DFT results

## Sr2Ag2Bi2Se3S3 in P-1, 2 + 2 superlattice
PBEsol0 results
remark: doubtful: differences from other cells or methods may come from unequal k-meshes, smearings or other settings
calculated energy gap: 2.5 eV

## ordered CdS<sub>0.25</sub>Se<sub>0.25</sub>Te<sub>0.5</sub> in I-4
M11 results
calculated energy gap: 5.8 eV

## Rb<sub>2</sub>LaReN<sub>4</sub> in I-4
vdW-DF2 results
calculated energy gap: 1.9 eV

## Ni3Pt in I4/mmm
DFT-PBEsol results
calculated energy gap: 0.0 eV

## Y2SnGe in C2/m, 2 + 2 superlattice
DFT (r2SCAN) results
calculated energy gap: 0.0 eV

## L12 VCo<sub>3</sub>
DFT (r2SCAN) results
calculated energy gap: 0.0 eV

## ordered Pb<sub>2</sub>CdSe<sub>1.5</sub>S<sub>1.5</sub> in Pmmm, superlattice with 1/1 periodicity
GLLB-SC results
calculated energy gap: 0.9 eV

## In<sub>2</sub>N in P6<sub>3</sub>mc
DFT-PBEsol results
calculated energy gap: 0.0 eV

## WV<sub>2</sub>Re<sub>2</sub>Al in Imm2, superlattice with 1/1 periodicity
DFT (r2SCAN) results
calculated energy gap: 0.0 eV

## MoAs in I41md
HSE12 results
calculated energy gap: 0.0 eV

## Sr<sub>2</sub>Rh in Fm-3m
DFT-PBEsol results
calculated energy gap: 0.0 eV

## ScCo<sub>2</sub>Ga<sub>2</sub> in I4/mmm
hybrid DFT (HSE06) results
calculated energy gap: 0.0 eV

## GdZr2Pd2 in I4/mmm
DFT-PBEsol results
calculated energy gap: 0.0 eV

## Ca<sub>6</sub>Mg<sub>2</sub>CN in P4/mmm, superlattice with 2/2 periodicity
hybrid DFT (HSE06) results
calculated energy gap: 0.0 eV

## LaGaTe2 in Pmn21
DFT (r2SCAN) results
calculated energy gap: 1.5 eV

## NiPtO<sub>4</sub> in P-3m1, superlattice with 4/4 periodicity
HISS+SOC results
calculated energy gap: 1.7 eV

## Hf<sub>2</sub>Sn in I4/mmm
WC results
calculated energy gap: 0.0 eV

## MoCo<sub>2</sub>Al<sub>3</sub> in P4/mmm
DFT-PBEsol results
calculated energy gap: 0.0 eV

## NbRu3 in P63/mmc
DFT-PBEsol results
calculated energy gap: 0.0 eV
experiment: NbRu3 (phase not stated): band gap = 0 eV (a metal, no gap)

## ordered ZrIn<sub>0.5</sub>Al<sub>0.25</sub>Ga<sub>0.25</sub> in Cmmm, superlattice with 2/2 periodicity
hybrid DFT (HSE06) results
calculated energy gap: 0.0 eV

## D022 TiAl<sub>3</sub>
DFT (LDA) results
calculated energy gap: 0.0 eV
experiment: TiAl3 (phase not stated): band gap = 0 eV (metallic, no gap)

## Ga3AsSb2 in F222
hybrid DFT (HSE06) results
calculated energy gap: 0.0 eV

## 1T-LiTiS<sub>2</sub> in P-3m1
hybrid DFT (HSE06) results
calculated energy gap: 0.0 eV

## TiCo<sub>2</sub>CuGa<sub>2</sub> in Amm2
DFT (r2SCAN) results
calculated energy gap: 0.0 eV

## TlKS in Pnma
r²SCAN0 results
calculated energy gap: 2.8 eV

## MnP-type IrSi in Pnma
HSEsol results
calculated energy gap: 0.0 eV

## ordered SrCuAl<sub>0.5</sub>Ga<sub>0.5</sub>N in P2<sub>1</sub>/m, superlattice with 2/2 periodicity
PBEsol+D3(BJ)-ATM results
calculated energy gap: 0.0 eV

## Yb<sub>4</sub>Bi<sub>2</sub>O in I4/mmm
hybrid DFT (HSE06) results
remark: 4f levels left out
calculated energy gap: 1.0 eV

## ReGaSi in P4/nmm
SCAN results
calculated energy gap: 0.4 eV

## LaAuO<sub>2</sub> in P2/c
SG4 results
calculated energy gap: 1.0 eV

## LuOBr, free-standing 2D crystal, 2L, parallel orientation, Br eclipsing Br
r²SCAN+D3(BJ) results
calculated energy gap: 4.2 eV

## ordered Cs<sub>0.5</sub>K<sub>0.5</sub>BaSb in P-3m1, superlattice with 1/1 periodicity
DFT (LDA) results
calculated energy gap: 0.3 eV